First-principles data

InGaZnO<sub>4</sub> with an amorphous structure, 14 O atoms (those within 4 Å of the defect) at an O vacancy (charge 0; the missing O was bonded to 1 In, 1 Ga and 1 Zn; nearest metals Zn at 1.6 Å, Ga at 1.9 Å, In at 1.9 Å, Ga at 2.6 Å and Ga at 3.0 Å) | r²SCAN (remark: not checked against measurements; a learned potential made the glass) | mean initial-state chemical shift in O 1s binding energy with respect to the same sites in the defect-free host: -0.08 eV
the gas-phase dissociative electron attachment e⁻ + HfCl3(NH3) → HfCl2(NH3)⁻ + Cl | PBE0-D3(BJ)//ωB97X-D3(BJ) (remark: not checked against measurements) | E<sub>th</sub> (thermochemical, 0 K): 4.76 eV
reaction MoO* → Mo* + O* on Mo/Si-terminated tetragonal MoSi2(110) | optB88-vdW//rev-vdW-DF2 (remark: the same calculation in rev-vdW-DF2 missed its lab check; only an estimate, as no saddle converged) | E<sub>a</sub> from the adsorbed reactant: 0.72 eV
AlMe3 adsorbed on bare 4H-SiC(11-20), not dissociated, surface concentration 0.93E14 cm-2 | ωB97M-V//r²SCAN+rVV10 (remark: the same calculation in r2SCAN+rVV10 missed its lab check; counts from the monomer, though the vapour can be largely dimers) | energy of adsorption, negative when adsorption is favorable: -3.32 eV
amorphous In-Ga-Zn oxide (In:Ga:Zn = 3:1:1), In atom (with a share of the trapped electrons; neighbours O at 2.17, 2.17, 2.18 and 2.40 Å; nearest metal Zn at 2.75 Å; 1.66 Å from the defect) at an O vacancy (charge 0; the missing O was bonded to 2 In and 2 Zn; nearest metals In at 1.7 Å, Zn at 2.1 Å, In at 2.2 Å, Zn at 2.6 Å and Ga at 3.2 Å) | r²SCAN (remark: such values missed their lab check, which had only other elements; a learned potential made the glass) | ¹¹⁵In nuclear quadrupole coupling constant (C_Q): 205 MHz | electric field gradient asymmetry parameter: 0.48
Ruddlesden-Popper Sr<sub>2</sub>TiO<sub>4</sub> with 1 La and 1 Na substituting for Sr per 4 formula units, lowest-energy config. found, stress = 0, SG Cm | DD-PBE0 on r²SCAN+rVV10 geometries (remark: not checked against measurements) | calculated bandgap: 3.86 eV
gaseous WO2(OMe), name: methoxodioxotungsten | CCSD(T)//ωB97X-D3(BJ) (remark: not checked against measurements) | vertical ionization energy: 9.22 eV | adiabatic ionization potential: 8.67 eV | EA_v: 1.85 eV | adiabatic electron affinity (AEA): 2.10 eV | VDE of the anion: 2.20 eV
Cu<sub>2</sub>O(100) with bridging OH at an areal density of 5.6/nm², standing in for copper's native oxide, reaction O-H* + hexyne → O-(hexyne·H)* (hexyne = 3-hexyne), supercell area of 1.43 nm² | r²SCAN+rVV10 | lower limit of the transition-state imaginary frequency: 105 cm-1 | ZPE correction to E<sub>TS</sub> (reference: separated reactants): -0.03 eV
S substituting for Al at the coincidence interface of Al3Sc(111) with two sheets of graphene, one solute atom per 0.87 nm², matched at 3:16 surface cells, rotated by 30°, graphene strained by 1.8% and 1.8% | r²SCAN+rVV10 (remark: not checked against measurements; an idealized interface, with no sites tried inside the graphene) | free-surface segregation energy from a substitutional site in bulk Al<sub>3</sub>Sc (negative if bound), solute on the Al<sub>3</sub>Sc fracture surface: -1.81 eV
the gas-phase ion-pair formation e⁻ + SF5Cl → SF5⁺ + Cl⁻ + e⁻ | B2GP-PLYP-D3(BJ)//ωB97X-D3(BJ) (remark: not checked against measurements) | E<sub>th</sub> (thermochemical, 0 K): 8.53 eV
interface between bcc Ta(110) and hcp Ru(0001), bottom layer named first, 9:11 surface-cell coincidence, residual strain ≤ 0.1%, close-packed rows at 5° to those of the preceding crystal | PBEsol + SOC + Landauer transport (remark: the same calculation in r2SCAN missed its lab check; an idealized interface) | resistance–area product (RA): 0.739 fΩ m² | electron reflection coefficient R (mean), bottom Ta side incidence: 56.9 % | mean electron reflectance for downward incidence from the upper Ru: 54.6 % | area-normalised Landauer conductance, G/A: 0.7541 ×10¹⁵ S/m²
surface-fluorinated (111)-oriented bixbyite In<sub>2</sub>O<sub>3</sub> (fluorine areal density 10.1 nm⁻²), surface F atom (bonded to In; level with the surface's top heavy atom) | r²SCAN on r²SCAN+rVV10 geometries (remark: one of several forms of this termination) | ground-state Bader charge of F: -0.72 e | net Bader charge of the core-ionized fluorine atom, core-hole charge included: 0.02 e
MgCp2 adsorbed on hydroxylated monoclinic HfO2(-111), with 2.3 terminal OH, 2.3 bridging OH and 2.3 H2O per nm², not dissociated, surface concentration 0.76E14 cm-2 | r²SCAN+rVV10 (remark: partly dissociated, with a bond stretched by over 18%; a bond of the surface opens) | E<sub>def</sub>,surf: 1.51 eV | deformation energy of the adsorbate: 2.52 eV | E<sub>int</sub> between the deformed adsorbate and surface: -5.46 eV | E<sub>ads</sub>,nl (nonlocal dispersion part of the adsorption energy): -0.73 eV
free pair of neutral argon and potassium atoms, most stable electronic state found, E = 0 for the dissociated atoms | scalar-relativistic LDA (remark: not checked against measurements) | interatomic potential at 2.8 Å: 0.097 eV | interatomic potential at 3 Å: 0.024 eV | interatomic potential at 3.25 Å: -0.012 eV | interatomic potential at 3.5 Å: -0.025 eV
CH<sub>2</sub>C* → CH<sub>2</sub>* + C* on Si-terminated Mo<sub>3</sub>Si(110) | optB88-vdW//rev-vdW-DF2 (remark: the same calculation in rev-vdW-DF2 missed its lab check) | E<sub>a</sub> from the adsorbed reactant: 1.80 eV
free pair of neutral hydrogen and chromium atoms, lowest electronic state found, unrestricted calculation | scalar-relativistic r²SCAN | total spin squared ⟨S²⟩ at an interatomic distance of 0.25 Å: 8.75 | total spin squared ⟨S²⟩ at an interatomic distance of 0.3 Å: 8.75 | total spin squared ⟨S²⟩ at an interatomic distance of 0.35 Å: 8.75 | total spin squared ⟨S²⟩ at an interatomic distance of 0.4 Å: 8.75 | total spin squared ⟨S²⟩ at an interatomic distance of 0.45 Å: 8.75 | total spin squared ⟨S²⟩ at an interatomic distance of 0.5 Å: 8.75
H<sub>2</sub>Se on unpassivated, bare Ru(0001), coverage 0.99 per nm², reacted: split into Se (on Ru) and 2 × H (on Ru), 2 Se-H bonds opened | rev-vdW-DF2 (remark: the same calculation in r2SCAN+rVV10 missed its lab check; other products may be lower) | E<sub>ads</sub> for reactive adsorption from the gas phase (negative if exothermic): -4.16 eV
a free-standing (10-10) film of 6 cation layers cut from wurtzite (P63mc) ZnO, 2×1 cell, with 1 H2O taken up on each face per 34 Å² cell | r²SCAN+rVV10 (remark: not checked against measurements) | interlayer spacing between cation layers 1 and 2 (numbered from the surface, averaged over both faces): 2.774 angstrom | interlayer spacing between cation layers 2 and 3 (numbered from the surface, averaged over both faces): 2.793 angstrom | interlayer spacing between cation layers 3 and 4 (numbered from the surface, averaged over both faces): 2.796 angstrom
gas-phase dissociation Co(MeCp)H → CoH + MeCp | PBE0-D3(BJ)//ωB97X-D3(BJ) (remark: not checked against measurements) | bond strength (BDE, 0 K): 3.17 eV
substitutional N at the O site in a-InGaZnO with In:Ga:Zn = 1:2:1, in place of an O atom that had three Ga neighbors at 1.82, 1.85 and 2.09 Å, Fermi level at the bottom of the conduction band, with 1/2 N<sub>2</sub> and 1/2 O<sub>2</sub> as references | DD-PBE0 (remark: a learned potential made the glass; not checked against measurements, and a related check on crystals missed; one site in one model; includes a lasting rearrangement of the glass) | energy of formation for charge state +1: 5.05 eV
H-passivated Si(100)-2×1 with each dimer atom bonded to one H, ethanol adsorbed, supercell area of 1.18 nm² | r²SCAN+rVV10 (remark: not checked against measurements) | E<sub>ads</sub> of the molecule (negative = bound): -0.33 eV
calcium fluoride (Fm-3m), fluorite structure, (001)[100] shear, other stress components relaxed | RPBE (remark: not checked against measurements; in r2SCAN an instability sets in before the peak) | critical engineering shear strain at the stress peak: 42 %
the reaction Ru(acac)3* → Ru(CH3C(O)CC(CH3)O)(acac)2* + H* on Al-terminated RuAl(100) precovered with 1.2 acac per nm², 1.61 nm² cell, acac: acetylacetonate | harmonic transition-state theory on rev-vdW-DF2 (remark: this method missed its lab check on clean surfaces' barriers; the barrier may be too high, as the path starts above the reactants' lowest state; any barrier to entering the layer is left out; may be too fast, as any rise to the separated fragments isn't counted) | log10 of the reactive uptake coefficient at 300 °C, excluding site blocking by the layer: 0.0
a 3-atom Ru cluster on α-cristobalite SiO2(101) with 4.9 Si-CH3 per nm², lowest form found, unreacted with the surface | rev-vdW-DF2 (remark: the same calculation in r2SCAN+rVV10 missed its lab check; may include a change of the surface itself; rests on an intact structure that is metastable against reacting with the surface) | single-atom removal energy, referenced to an isolated adatom on the surface: 3.51 eV
reaction IrO(chd)* → Ir(chd)* + O* on Ir(111), chd: 1,3-cyclohexadiene | optB88-vdW//rev-vdW-DF2 (remark: the same calculation in rev-vdW-DF2 missed its lab check) | E<sub>a</sub> from the adsorbed reactant: 0.31 eV
a-In–Ga–Zn–O with cation ratio In:Ga:Zn = 4:2:3, H atom (neighbours Ga at 1.63 Å (which has 3 O), In at 2.00 Å (4 O); nearest O at 2.80 and 2.88 Å) at an O vacancy holding one H (charge +1; as H on metal; the missing O was bonded to 1 In, 1 Ga and 1 Zn; nearest metals Ga at 1.8 Å, In at 2.1 Å, Zn at 2.4 Å, In at 3.2 Å and Zn at 3.3 Å) | LAK on r²SCAN geometries (remark: such values missed their lab check, which had only other elements; a learned potential made the glass) | C_Q(²H): 0.081 MHz | electric field gradient asymmetry parameter: 0.18
Ni(CH<sub>2</sub>CHCH<sub>2</sub>)<sub>2</sub> + N<sub>2</sub>H<sub>4</sub> → Ni(CH<sub>2</sub>CHCH<sub>2</sub>)(NH<sub>2</sub>NH) + CH<sub>3</sub>CHCH<sub>2</sub> (gas-phase protonolysis) | ωB97X-D3(BJ) | ΔS<sub>r</sub>(T = 298 K, P = 1 bar): 22.1 J/(mol K) | zero-point energy difference (products minus reactants): -0.8 kJ mol⁻¹
a-Al<sub>2</sub>O<sub>3</sub> (7.2 OH/nm²), reaction HfCp2Cl2 → Hf(C5H5)2Cl* + Cl* (HfCp2Cl2 = dichlorobis(cyclopentadienyl)hafnium), supercell area of 1.11 nm² | r²SCAN+rVV10 (remark: one patch of a glass that a learned potential made; the slab has a lower form) | Bader partial charge on the reacting Al atom in the transition-state structure: 2.58 e | Bader partial charge on the reacting O atom in the transition-state structure: -1.41 e | Bader partial charge on the reacting Hf atom in the transition-state structure: 2.32 e | Bader partial charge on the reacting Cl atom in the transition-state structure: -0.75 e
TiO<sub>2</sub> (rutile), (111) film strained 25% of the way to the lattice of RhO2, space group Imma, the ideal rutile cell's axes a ≤ b, single domain at 0 K and fixed strain | GGA-PBEsol (remark: the same calculation in r2SCAN+rVV10 missed its lab check; its symmetry isn't settled; undoped rutile TiO2 comes out much too soft) | out-of-plane ε<sub>r</sub> between E = −1 and +1 MV/cm: 337 | induced polarization along the film normal at E = 1 MV/cm: 29.73 μC/cm² | energy-storage density W at 1 MV/cm normal to the film: 10.93 J/cm³
HZO (Pc), native O interstitial adjacent to a native O interstitial (O<sub>i</sub>–O<sub>i</sub>), polar orthorhombic phase, Hf and Zr in alternate (001) planes, charge +1, spin 1/2, about C1 symmetry, nucleus: O with 1 O at 1.32 Å, 1 Zr at 2.18 Å and 1 Hf at 2.19 Å, part of the defect and with the most spin | PBEsol on HSE06 geometries (remark: this charge is never the stable one; the sign means little, as η is near 1) | ¹⁷O quadrupolar coupling constant C<sub>Q</sub>: 10.7 MHz
otherwise H-covered Si0.5Ge0.5(001)-2×1, strained to the lattice of Si (−2.0%), reaction SiH2Cl2(g) → SiH2Cl* + Cl* (dissociative adsorption; SiH2Cl goes to the Ge atom and Cl to the Si atom) at the two atoms of one dimer (bare Si and bare Ge), 2.36 nm² cell | rev-vdW-DF2//r²SCAN+rVV10 (remark: not checked against measurements; one random arrangement of the alloy) | ΔE<sub>ads</sub> before reaction (negative if bound): -0.37 eV | E<sub>rxn</sub> (product vs. separated reactants): -1.79 eV
gas-phase formation of Rh(SiH<sub>3</sub>)(CO)<sub>2</sub> and CH<sub>3</sub>CHCH<sub>2</sub> from Rh(CH<sub>2</sub>CHCH<sub>2</sub>)(CO)<sub>2</sub> and SiH<sub>4</sub> by silylation | transition-state theory with Eckart tunneling on ωB97M-V//ωB97X-D3(BJ) (remark: not checked against measurements) | log₁₀ of the rate coefficient in cm³ molecule⁻¹ s⁻¹ at 100 °C in the high-pressure limit: -20.5 | log₁₀ of the rate coefficient in cm³ molecule⁻¹ s⁻¹ at 200 °C in the high-pressure limit: -18.9 | log₁₀ of the rate coefficient in cm³ molecule⁻¹ s⁻¹ at 300 °C in the high-pressure limit: -17.9 | log₁₀ of the rate coefficient in cm³ molecule⁻¹ s⁻¹ at 400 °C in the high-pressure limit: -17.1